First-principles data

Within PBE0-D3(BJ), the gas-phase reaction NbH5 → NbH4 + H (remark: not checked against measurements) is found to have a bond dissociation enthalpy at 298 K of 225.6 kJ/mol and a reaction entropy at 298 K and 1 bar of 99 J/(mol K).

Within CCSD(T)//PBE0-D3(BJ), the gas-phase reaction HfF → Hf + F (remark: not checked against measurements; spin-orbit coupling is treated only roughly) is found to have a bond dissociation enthalpy at 298 K of 658.3 kJ/mol.

Within ωB97M-V//PBE0-D3(BJ), the gas-phase reaction ZrCl3(hfac) → ZrCl3 + hfac (hfac: hexafluoroacetylacetonato) (remark: not checked against measurements) is found to have a bond dissociation enthalpy at 298 K of 489.0 kJ/mol, a Gibbs energy of reaction at 298 K and 1 bar of 427 kJ/mol, a Gibbs energy of reaction at 500 K and 1 bar of 383 kJ/mol and a Gibbs energy of reaction at 700 K and 1 bar of 340 kJ/mol.

Within ωB97M(2)//PBE0-D3(BJ), the gas-phase reaction Si(NMe2)3(hmds) → Si(NMe2)3 + hmds (hmds: bis(trimethylsilyl)amido) (remark: not checked against measurements) is found to have a bond dissociation enthalpy at 298 K of 483.5 kJ/mol.

Within PBE0-D3(BJ), the gas-phase reaction TeCl(NMe2) → TeCl + NMe2 (remark: not checked against measurements; spin-orbit coupling is treated only roughly) is found to have a bond dissociation enthalpy at 298 K of 187.6 kJ/mol and a reaction entropy at 298 K and 1 bar of 167 J/(mol K).

the gas-phase reaction Zn(CH2Ph)Cl → ZnCl + CH2Ph was studied in ωB97M(2)//PBE0-D3(BJ) (remark: the same calculation in ωB97M-V missed its lab check), where its bond dissociation enthalpy at 298 K equals 262.8 kJ/mol.

Within ωB97M-V//PBE0-D3(BJ), the gas-phase reaction SbCl3(NCMe) → SbCl3 + MeCN (NCMe: acetonitrile) (remark: not checked against measurements; a ligand is only loosely held) is found to have a bond dissociation enthalpy at 298 K of 30.0 kJ/mol, a Gibbs energy of reaction at 298 K and 1 bar of -5 kJ/mol, a Gibbs energy of reaction at 500 K and 1 bar of -33 kJ/mol and a Gibbs energy of reaction at 700 K and 1 bar of -61 kJ/mol.

the gas-phase reaction ZnCl(NEt2) → ZnCl + NEt2 was studied in ωB97M-V//PBE0-D3(BJ) (remark: not checked against measurements; unsure, as CCSD(T) disagrees), where its bond dissociation enthalpy at 298 K equals 287.6 kJ/mol, its Gibbs energy of reaction at 298 K and 1 bar equals 237 kJ/mol, its Gibbs energy of reaction at 500 K and 1 bar equals 202 kJ/mol and its Gibbs energy of reaction at 700 K and 1 bar equals 166 kJ/mol.